Simulation summary

Formula, Symmetry, Case, Method, Remark, Directionally averaged hole effective mass (harmonic mean) [m_e]
monoclinic As₂C₂F₁₂N₂Te₄, #14, at 4 GPa, r²SCAN+rVV10, doubtful, 1.933